At the AMSET without the carriers' screening of phonons (r2SCAN's bands fitted to HSE06's, with spin-orbit coupling) level, Cd2 Mg1 Te3 (space group Imm2) (temperature: 600, bands: hse06, carriers: electrons, doping: 19) shows an electron mobility at 600 K (AMSET) of 133 cm²/Vs, an AMSET electron mobility along the second-best axis at 600 K of 130 cm²/Vs, a relative contribution of polar optical phonons to electron scattering in the pure crystal at 600 K of 96 %, a polar optical phonon scattering rate of electrons in the pure crystal at 600 K of 83.4 per ps, a μe (n = 10¹⁹ cm⁻³, 600 K, AMSET) of 102 cm²/Vs and an electrical conductivity at an electron concentration of 10¹⁹ cm⁻³ and 600 K (AMSET) of 164 S/cm.

At the the bands' velocities (r2SCAN, with PBEsol's spin-orbit correction) level, Ca2Pt2Ge (space group C2/c) shows a plasma frequency (r2SCAN, with any SOC correction) of 3.20 eV.

At the BEEF-vdW level, Sm3AlS6 (space group Cmc21) (remark: 4f moments left out) shows a magnetization M of 0.00 μB/atom.

According to HSE, Cu2ZnSiTe2Se2 (space group P1) has a formation energy from the elements of -0.42 eV per atom.